## In<sub>7</sub>Sn (Fm-3m)
r2SCAN meta-GGA results
CIELAB lightness L*: 96
CIELAB a*: 0.00
b*: 0.00
CIELAB chroma C*: 0.00

## PdSi<sub>3</sub>Y<sub>2</sub> (P6/mmm)
r2SCAN meta-GGA results
CIELAB lightness L*: 76
CIELAB a*: 0.00
b*: 6
CIELAB chroma C*: 6

## In<sub>8</sub>La<sub>2</sub>Zn (P4/mmm)
r2SCAN meta-GGA results
CIELAB lightness L*: 88
CIELAB a*: -1
b*: 5
CIELAB chroma C*: 5

## Ba<sub>2</sub>Se (P-3m1)
r2SCAN+rVV10 results
CIELAB lightness L*: 40
CIELAB a*: 3
b*: -8
CIELAB chroma C*: 9

## AsLaOTa (P4/nmm)
r2SCAN meta-GGA results
CIELAB lightness L*: 66
CIELAB a*: 1
b*: -7
CIELAB chroma C*: 7

## Nb2(PO4)3 (C2/c)
r2SCAN meta-GGA results
CIELAB lightness L*: 34
CIELAB a*: -1
b*: -4
CIELAB chroma C*: 4

## AsC<sub>2</sub>GaV<sub>4</sub> (P-6m2)
r2SCAN meta-GGA results
CIELAB lightness L*: 79
CIELAB a*: -4
b*: 8
CIELAB chroma C*: 9

## As<sub>5</sub>Rh<sub>6</sub>Sr<sub>2</sub> (I4/mmm)
r2SCAN meta-GGA results
CIELAB lightness L*: 76
CIELAB a*: 0.00
b*: 5
CIELAB chroma C*: 5

## Ba2CaIn2Bi4 (C2/m)
r2SCAN+rVV10 results
CIELAB lightness L*: 72
CIELAB a*: 1
b*: -5
CIELAB chroma C*: 5

## AgGaPdSc (F-43m)
r2SCAN meta-GGA results
CIELAB lightness L*: 72
CIELAB a*: 13
b*: 11
CIELAB chroma C*: 17

## CuGa<sub>3</sub>Yb (C2/m)
r2SCAN meta-GGA results
CIELAB lightness L*: 80
CIELAB a*: -3
b*: 4
CIELAB chroma C*: 5

## CaPdSr (Pnma)
r2SCAN meta-GGA results
CIELAB lightness L*: 76
CIELAB a*: 3
b*: 14
CIELAB chroma C*: 14